First-principles data

PET-OMat-S (machine-learned potential) gives indium aluminum phosphide (In$_4$AlP$_5$) (No. 44) a bulk modulus K of 63 GPa.
MACE-MPA-0 (machine-learned potential) predicts that LaMgSi (I41md) has a bulk modulus K of 59 GPa.
PET-MAD-S 1.6 (machine-learned potential) gives AlB$_6$N$_4$P$_3$ (No. 8) (remark: doubtful: it relaxed to a cell whose proportions differ from the given one's by over 8%) a bulk modulus K of 120 GPa.
LDA gives zirconium hafnium oxide (ZrHf$_3$O$_8$) (No. 65) a bulk modulus K of 233 GPa.
PET-OMAD-S (machine-learned potential) predicts that Ge$_2$O$_7$Y$_2$ (No. 12) (on the lattice of Y2Si2O7) has a bulk modulus K of 141 GPa.
SevenNet-l3i5+D3(BJ) (machine-learned potential) predicts that magnesium zinc oxide (MgZn$_5$O$_6$) (No. 146) has a bulk modulus K of 133 GPa.
SevenNet-l3i5 (machine-learned potential) gives yttrium lutetium oxide (YLuO$_3$) (No. 156) a bulk modulus K of 145 GPa.
MACE-MPA-0 (machine-learned potential) predicts that scandium indium nitride (Sc$_2$InN$_3$) (No. 164) has a bulk modulus K of 175 GPa.
PET-OMat-S+D3(BJ) (machine-learned potential) gives Al$_2$AsP (No. 31) a bulk modulus K of 81 GPa.
PET-OMat-S (machine-learned potential) predicts that lithium manganese vanadium oxide (Li$_2$MnV$_3$O$_8$) (No. 160) has a bulk modulus K of 113 GPa.
SevenNet-l3i5 (machine-learned potential) gives Cr2PI (Pmn21) (remark: doubtful) a bulk modulus K of 117 GPa.
GGA-PBEsol predicts that YScGaN3 (P3m1) has a bulk modulus K of 195 GPa.
MACE-MPA-0 (machine-learned potential) predicts that CrO$_2$S$_2$Ta (No. 65) has a bulk modulus K of 109 GPa.
When CdSe (Fm-3m) is measured, the bulk modulus is 74 GPa (6-coordinate, high-pressure phase). GGA-PBE predicts that rock-salt CdSe has a bulk modulus K of 61 GPa.
rigid-ion Morse (force field) predicts that magnesium zinc oxide (MgZnO$_2$) (No. 65) (started as Cmmm (form 1)) has a bulk modulus K of 121 GPa.
When Ir (Fm-3m) is measured, the bulk modulus is 370 GPa (polycrystal, 298 K). GGA-PBE gives fcc Ir (Fm-3m) a bulk modulus K of 351 GPa.
r2SCAN+rVV10 gives NbO (Pm-3m) a bulk modulus K of 265 GPa.
MACE-MPA-0 (machine-learned potential) predicts that GeMoSi (No. 107) has a bulk modulus K of 189 GPa.
PET-MAD-S 1.6 (machine-learned potential) gives hafnium zirconium nitride (Hf$_5$ZrN$_6$) (No. 10) a bulk modulus K of 225 GPa.
PET-OMat-S+D3(BJ) (machine-learned potential) predicts that magnesium cadmium zinc sulfide (MgCd$_3$Zn$_2$S$_6$) (No. 156) has a bulk modulus K of 63 GPa.
MACE-MPA-0 (machine-learned potential) gives Fe7Ni (P-6m2) a bulk modulus K of 56 GPa.
SevenNet-0 (machine-learned potential) gives barium zirconium lead oxide (Ba$_2$ZrPbO$_6$) (No. 123) a bulk modulus K of 119 GPa.
In the lab, Ti (α (hcp), P63/mmc) shows a bulk modulus of 105.1 GPa. PET-OMat-S (machine-learned potential) gives face-centered cubic Ti a bulk modulus K of 85 GPa.
MACE-MPA-0 (machine-learned potential) predicts that YNbO4 (Cmmm) has a bulk modulus K of 161 GPa.
PET-OMAD-S (machine-learned potential) gives As$_2$Ga$_3$P (No. 119) a bulk modulus K of 69 GPa.
GGA-PBE gives gallium scandium nitride (GaSc$_2$N$_3$) (No. 139) a bulk modulus K of 194 GPa.
SevenNet-l3i5 (machine-learned potential) gives GeRuSi$_3$W (No. 99) a bulk modulus K of 235 GPa.
MACE-MPA-0+D3(BJ) (machine-learned potential) predicts that Hg4BeTe5 (Imm2) has a bulk modulus K of 43 GPa.
MACE-MPA-0 (machine-learned potential) gives hafnium zirconium titanium nitride (Hf$_3$Zr$_2$TiN$_6$) (No. 8) a bulk modulus K of 267 GPa.
GGA-PBEsol gives magnesium iridium oxide (MgIr$_2$O$_4$) (No. 227) a bulk modulus K of 180 GPa.
Experiment gives Si (Fd-3m) at ambient pressure a bulk modulus of 98 GPa (isothermal). Tersoff (force field) gives Si (at 1.5 GPa) a bulk modulus K of 104 GPa.
SevenNet-0 (machine-learned potential) predicts that In2SeS (Pmn21) has a bulk modulus K of 24 GPa.